First-principles data

ωB97M-V/SMD//B3LYP-D4 run on first transition state in the wet etching of Ta2O5 by F⁻(aq), modeled as Ta-O bond breaking in the TaO(OH)2-OTaO(OH)2 cluster, 1 further explicit water, etchant at 1 mol/L, a path on which the metal first binds the new group; at this point: Ta-F forms finished: Wiberg bond index of the Ta–O bond to the leaving group = 0.95, IAO charge on the central Ta atom = 1.97 e, IAO charge on the leaving O = -0.84 e, Wiberg bond order (WBO) of the forming tantalum–fluorine bond = 0.04
HISS run on H interstitial close to the Ge(001)/HfO2 interface, 0.1 Å into the Ge from interface 2, the lower (001) face of Ge against HfO2, bonded to 1 O at charge +1, bonded to 1 O at charge -1 (remark: one site in one model; a metastable level in HSE06; includes a wider rearrangement of the stack; the H stays a proton, with its electrons on the stack's own atoms; the same calculation in HSE06 missed its lab check) finished: energy of the 0/-1 charge transition level above the valence-band maximum of germanium = 0.62 eV
r²SCAN run on Ti migration along a Σ3 [1-10](112) symmetric tilt boundary of bcc-W (remark: this method missed its lab check) finished: ΔE_sub of Ti relative to the most stable Ti state there = 0.00 eV, excess energy of the Ti_W–V_W defect complex over the most favorable Ti state there = 3.06 eV
r²SCAN run on O interstitial in amorphous In-Ga-O (In:Ga = 2:1), charge -2, as an oxide ion, with O bonded to In at 2.12 Å, In at 2.12 Å, In at 2.18 Å, In at 2.39 Å (remark: a learned potential made the glass) finished: wavenumber of the highest harmonic normal mode of the defect in a frozen host = 515 cm⁻¹, q_Bader of that O = -1.30 e
harmonic transition-state theory on optB88-vdW//rev-vdW-DF2 run on reaction Ir(CH2CHCHCH2)* + O* → Ir* + CH2CHCH(CH2)O* on Ir(100) (remark: the same calculation in rev-vdW-DF2 missed its lab check on barriers; the saddle is only one stage's, and another may be higher; DFT didn't follow the whole path) finished: log₁₀(k1/s⁻¹), forward step, per site with θ = 1 for each adsorbed reactant, T = 200 °C = -6.3, log₁₀(k1/s⁻¹), forward step, per site with θ = 1 for each adsorbed reactant, T = 300 °C = -3.1, log₁₀(k1/s⁻¹), forward step, per site with θ = 1 for each adsorbed reactant, T = 400 °C = -0.9, common logarithm of the rate constant of the back reaction in s⁻¹ per site, at 300 °C and unit coverages = 2.8
optB86b-vdW on r2SCAN geometries run on Al1 C1 Ta2 (space group No. 194), Bi incorporated on the C sublattice (remark: not checked against measurements) finished: dissolution energy of Bi with bulk Bi and diamond as reference states = 10.69 eV
r2SCAN with a full core hole run on amorphous In-Zn mixed oxide with a molar In-to-Zn ratio of 1:5, O atom (neighbours Zn at 1.94 Å (which has 5 O), Zn at 1.98 Å (5 O), Zn at 2.01 Å (4 O), In at 2.26 Å (6 O)), pristine structure from quench run 2, 1 eV line broadening, absolute energy scale set by the measured peak of ZnO (remark: such values missed their lab check; a learned potential made the glass) finished: photon energy at which the O K-edge absorption cross section first reaches 0.25 Mb = 531.89 eV, spectral centroid Ec of the oxygen K-edge absorption in the range 528 to 548 eV = 538.45 eV, 1st peak energy in O K-XANES (of 2 peaks) = 534.2 eV, O K-edge absorption peak energy (2nd of 2 peaks) = 537.5 eV
HSE06 run on monoclinic gallium oxide, Cl–Zn defect pair (Cl_O–Zn_Ga), ground-state structure at each charge state q (remark: not checked against measurements) finished: trap level Et − Ev (+/2+) = 0.32 eV, pressure derivative of the (+2/+1) level position above the valence-band maximum = 4 meV/GPa, d[EC − ε(+2/+1)]/dP = 42 meV/GPa
LDA run on non-centrosymmetric orthorhombic Pca21 Hf0.5Zr0.5O2 co-substituted with N on 3.12% of the anion positions and F on 3.12% of the anion positions, 0 GPa, Hf16Zr16O60N2F2 quasirandom supercell, single configuration (remark: not checked against measurements) finished: ⟨ε∞⟩ = 5.36
HSE06 run on Si vacancy near the SiO2/4H-SiC(1-100) interface, 4H-SiC side of interface 1, 1.0 Å deep, C_3O_1 site (remark: one site in one model; one charge is only metastable; the defect moves or rebonds away from this site; includes a wider rearrangement of the stack; its rebonding leaves an atom further out short of a bond; this method missed its lab check; includes rebonding) finished: offset ΔQ of the potential energy minima in the configuration coordinate diagram, -1/-4 = 25.8 amu^½ Å
PBEsol run on a-Ru54Al36C10, generated by melt quenching (remark: a learned potential made the glass) finished: density of states at the Fermi energy N(EF) = 0.65 states/(eV atom)
PBEsol ΔSCF on r2SCAN+rVV10 geometries run on bare Cu(111), surface Cu atom (bonded to 9 Cu, and to In of the adsorbate; level with the adsorbate-free surface's top heavy atom; one of 3 alike) beside intact adsorbed InCp, coverage 1.14 per nm² (remark: its lab check passed, but had no case like this) finished: Cu 2p3/2 core-level binding energy (CLBE, Fermi-level reference, aligned to one measured peak) = 932.86 eV, Cu 2p3/2 BE shift from the substrate signal = 0.05 eV
PBEsol ΔSCF on r2SCAN+rVV10 geometries run on pristine monoclinic ZrO2(-111), C atom (bonded to 3 H and N; C-N 1.45 Å) of intact adsorbed Ti(NMe2)4, adsorbed at a surface density of 0.75 × 10¹⁴ per cm² (remark: not checked against measurements) finished: C 1s binding energy shift with respect to C bonded to 3 H and N in gaseous tetrakis(dimethylamido)titanium, average of 8 such atoms = -0.22 eV
G0W0@ωB97X-D3(BJ)//ωB97X-D3(BJ) run on gaseous GeH3(OMe), name: methoxygermane finished: ionisation energy of occupied level 1, counted from the highest, degenerate levels grouped = 10.5 eV, ionisation energy of occupied level 2, counted from the highest, degenerate levels grouped = 11.4 eV, ionisation energy of occupied level 3, counted from the highest, degenerate levels grouped = 12.7 eV, ionisation energy of occupied level 4, counted from the highest, degenerate levels grouped = 15.0 eV, ionisation energy of occupied level 5, counted from the highest, degenerate levels grouped = 15.6 eV, ionisation energy of occupied level 6, counted from the highest, degenerate levels grouped = 18.9 eV
r²SCAN run on amorphous In-Ga-Zn oxide (In:Ga:Zn = 3:1:2), Zn atom (neighbours O at 1.95, 1.96 and 1.96 Å; nearest metal Ga at 2.89 Å; 1.72 Å from the defect) at an O vacancy with one H 3.6 Å away (charge 0; as H on metal; the missing O was bonded to 3 In and 1 Ga; the metals nearest to the vacant site are Zn at 1.7 Å, Ga at 1.8 Å, In at 2.5 Å, Zn at 2.9 Å and Zn at 3.5 Å) (remark: a learned potential made the glass; this form is never the stable one in HSE06) finished: s contribution to the local spin moment in the PAW sphere = 0.035 electrons, p component of the local spin magnetization in the PAW sphere = 0.041 electrons, net spin of d character in the atom's projector augmented-wave sphere = 0.009 electrons
r²SCAN run on an extra F atom in amorphous W2C, mean over cells (remark: not checked against measurements; the glass itself settled at a site, which makes this unsure; a most stable site has a host atom moved to another place, and a lower one may have been missed; the search's rougher settings may have chosen the wrong site or path; a learned potential made the glass) finished: zero-point vibrational energy correction to the dissolution energy at the most favourable site, with respect to F2 gas = 0.03 eV
HSE06 ΔSCF on r2SCAN geometries run on sphalerite-type cadmium telluride, vacancy–vacancy defect pair (V_Te–V_Te), charge 0, atom: Cd with 3 Te at 2.77 Å, 3.4 Å from the defect (remark: such values missed their lab check, which had only other elements) finished: binding-energy shift of the Cd 3d photoemission peak from its position in the defect-free material = 0.46 eV
r2SCAN-D4/SMD//B3LYP-D4 with 12 explicit outer waters run on deprotonation of [Cr(HSO4)(H2O)5]²⁺ in water to give [Cr(SO4)(H2O)5]⁺ and H⁺, ligand, in any protonation state: sulfate (remark: the same calculation in ωB97M-V/SMD missed its lab check; the method's mean absolute error on like measurements is 2.6 log units; a structure keeps a stray imaginary mode) finished: acid ionization constant (pK_a) at 25 °C = -4.6
PBEsol run on polar orthorhombic Hf0.25Zr0.75O2 (space group 29) with cation-site Gd at 6.25% and compensating O vacancies on 1.56% of the O sublattice, 0 GPa, Zr23Hf7Gd2O63 quasirandom supercell, single configuration finished: orientationally averaged static dielectric constant, clamped cell = 25.6, κ along the long axis a (static, fixed strain) = 22.0, static dielectric tensor component ε22 at constant strain = 27.3, static dielectric constant along the polar c axis at fixed strain = 27.4
r²SCAN run on interstitial H near the interface of Si3N4 on Si(111), 0.9 Å into the amorphous Si3N4 from interface 1, bonded to 1 N at charge +1, bonded to 1 N at charge -1 (remark: one site in one model; one charge is only metastable; the H stays a proton, with its electrons on the stack's own atoms; the same calculation in HSE06 missed its lab check) finished: energy of the +1/0 charge transition level above the valence-band maximum of silicon = 1.37 eV, energy of the +1/-1 charge transition level above the valence-band maximum of silicon = 1.05 eV
CCSD(T)//ωB97X-D3(BJ) run on exchange reaction SnH2Cl2(g) + AlH3(g) → SnH3Cl(g) + AlH2Cl(g) (remark: not checked against measurements) finished: enthalpy of reaction at 298 K = -79.3 kJ/mol
r2SCAN+rVV10 on rescaled rev-vdW-DF2 geometries run on O in a subsurface interstitial site below the Si-terminated (10-11) face of MoSi2 in its hexagonal form, weakest-bound O at 9.8 atoms/nm² (7/cell), most stable site at 2.15–4.3 Å depth, others still adsorbed (remark: the same calculation in rev-vdW-DF2 missed its lab check on pure metals; the layer reconstructs the surface, and other reconstructions may be lower) finished: energy with respect to surface-adsorbed O = 3.68 eV
TASK on r2SCAN+rVV10 geometries run on a shorted capacitor of tetragonal (P4mm) BaTiO3 (001) between Pt(001) electrodes, 17 cation planes thick, ending in BaO, fcc Pt strained to fit the film, abrupt single-domain model, with Ca in place of all the outermost cations at its top interface, polarized away from the top interface (remark: not checked against measurements) finished: out-of-plane internal field E_int in the film (positive if parallel to the polarization) = 0.8 MV/cm
transition-state theory with Eckart tunneling on ωB97M-V//ωB97X-D3(BJ) run on the gas-phase silylation ScCl3 + Si2Cl6 → Sc(SiCl3)Cl2 + SiCl4 (remark: not checked against measurements) finished: log10 of the per-collision reaction probability at 100 °C in the high-pressure limit = -15.8, log10 of the per-collision reaction probability at 200 °C in the high-pressure limit = -13.7, log10 of the per-collision reaction probability at 300 °C in the high-pressure limit = -12.4, log10 of the per-collision reaction probability at 400 °C in the high-pressure limit = -11.4